Calculated properties

## gas-phase dissociative ionization e⁻ + P(NMe2)3 → P(NMe2)2 + NMe2⁺ (rearranged) + 2 e⁻
PBE0-D3(BJ)//ωB97X-D3(BJ) results
remark: not checked against measurements
thermochemical threshold at 0 K: 8.66 eV